Within HSE06, V_Nb[0] (16-fold site) in orthorhombic Nb4SiC2 (Cmcm) (pure-element reservoirs, 42-atom supercell) (remark: doubtful: it includes the strain energy of another functional's geometry) is found to have a defect formation energy of 3.43 eV.
A neutral vanadium-on-Zr antisite defect in cubic ZrVMn4 intermetallic (F-43m) (pure-element reservoirs, 24-atom supercell) was studied in MS-PBEl (remark: doubtful: it includes the strain energy of another functional's geometry), where its defect formation energy equals 0.88 eV.
Within HSE06, a neutral C vacancy (site 3 of 4) in Zr3Ta5C8 (C2/m) (48-atom cell, from the pure elements) (remark: doubtful: it includes the strain energy of another functional's geometry) is found to have a defect formation energy of 0.46 eV.
V_Ag[0] (site 1 of 2) in tetragonal Mg5LaAg4 intermetallic (P4/mmm) (pure-element reservoirs, 40-atom supercell) was studied in r2SCAN, where its defect formation energy equals 0.80 eV.
A neutral Au-on-Te antisite in Au2AgAlTe4 (I-42m) (32-atom cell, from the pure elements) was studied in HSE06 (remark: doubtful: it includes the strain energy of another functional's geometry), where its defect formation energy equals 1.27 eV.
Within r2SCAN, Ag_Sr[0] in cubic BaSrAgSb (barium strontium silver antimonide) (F-43m) (pure-element reservoirs, 32-atom supercell) is found to have a defect formation energy of 2.42 eV.
Within HSE06, a neutral Ag-on-Pd antisite (site 4 of 4) in PtPd9Ag2 (P4/mmm) (24-atom cell, from the pure elements) (remark: doubtful: it includes the strain energy of another functional's geometry) is found to have a defect formation energy of -0.16 eV.
Within PBEsol, a neutral P-on-N antisite in Al8NP7 (P-4m2) (64-atom cell, from the pure elements) is found to have a defect formation energy of 0.75 eV.
Mg_i[0] in rhombohedral MgCdIn4O8 (magnesium cadmium indium oxide) (R3m) (pure-element reservoirs, 28-atom supercell) was studied in r2SCAN, where its defect formation energy equals 0.39 eV.
Within HSE06, V_K[0] (site 2 of 2) in monoclinic K2CaSnO4 (potassium calcium tin oxide) (P2/m) (pure-element reservoirs, 32-atom supercell) (remark: doubtful: it includes the strain energy of another functional's geometry) is found to have a defect formation energy of 4.02 eV.
Within PET-MAD-S 1.6 (machine-learned potential), Sn_Ge[0] (site 5 of 6) in triclinic Sn5Ge6Si5 (P1) (pure-element reservoirs, 32-atom supercell) is found to have a defect formation energy of 0.05 eV.
V_In[0] (site 4 of 6) in monoclinic In6AlAs2Sb5 (Cm) (pure-element reservoirs, 42-atom supercell) was studied in r²SCAN+D4, where its defect formation energy equals 2.64 eV.
V_Al[0] in tetragonal FeAlO4 (iron aluminum oxide) (I41md) (pure-element reservoirs, 36-atom supercell) was studied in WC (remark: not the ground state; doubtful: it includes the strain energy of another functional's geometry), where its defect formation energy equals 11.33 eV.
Li_i[0] in tetragonal MgCd2Zn2O5 (magnesium cadmium zinc oxide) (I-4m2) (pure-element reservoirs, 50-atom supercell) was studied in SCAN+rVV10 (remark: doubtful: it includes the strain energy of another functional's geometry), where its defect formation energy equals -1.44 eV.
Rh_Ag[0] in rhombohedral Ag2RhCl6 (silver rhodium chloride) (R-3) (pure-element reservoirs, 36-atom supercell) was studied in r²SCAN+D3(BJ), where its defect formation energy equals -1.27 eV.
A neutral Cr vacancy in TaWCr2 (Fm-3m) (32-atom cell, from the pure elements) was studied in r2SCAN, where its defect formation energy equals 2.54 eV.
A neutral Ni vacancy in Co2Ni3Cu (P-3m1) (36-atom cell, from the pure elements) was studied in r²SCAN+rVV10 (remark: doubtful: it includes the strain energy of another functional's geometry), where its defect formation energy equals 1.72 eV.
Within r²SCAN+SOC, V_Ga[0] in tetragonal Pt2CuGa intermetallic (I4/mmm) (pure-element reservoirs, 32-atom supercell) is found to have a defect formation energy of 2.46 eV.
V_Ag[0] in orthorhombic MgPtPdAg intermetallic (Pmmm) (pure-element reservoirs, 32-atom supercell) was studied in HSE06 (remark: doubtful: it includes the strain energy of another functional's geometry), where its defect formation energy equals 1.44 eV.
Within PBEsol+D3(BJ), N_i[0] in cubic NaBa4B3N6 (Im-3m) (pure-element reservoirs, 28-atom supercell) (remark: doubtful: it includes the strain energy of another functional's geometry) is found to have a defect formation energy of 1.86 eV.
A neutral Ru vacancy (site 2 of 3) in Ru7IrSi8 (Fmmm) (32-atom cell, from the pure elements) was studied in optB88-vdW (remark: doubtful: it includes the strain energy of another functional's geometry), where its defect formation energy equals 1.05 eV.
In_Au[0] (site 2 of 3) in monoclinic Au5In intermetallic (P2/m) (36-atom supercell, Au-rich conditions) was studied in MACE-MPA-0 (machine-learned potential), where its defect formation energy equals 0.22 eV.
Within HSE06, Co_Ca[0] in cubic CaLaCo4 intermetallic (F-43m) (pure-element reservoirs, 24-atom supercell) (remark: doubtful: it includes the strain energy of another functional's geometry) is found to have a defect formation energy of -3.25 eV.
Within r²SCAN+rVV10, Cs_K[0] in monoclinic CsKIn2I4 (cesium potassium indium iodide) (P2/m) (pure-element reservoirs, 32-atom supercell) (remark: doubtful: it includes the strain energy of another functional's geometry) is found to have a defect formation energy of -0.30 eV.